Calculated properties

Zn3HgS3Te (P3m1, no. 156) was studied in r2SCAN (remark: doubtful: the gap is so narrow that the bands may be inverted), where its hole eff. mass (directional harmonic avg.) equals 0.241 mₑ.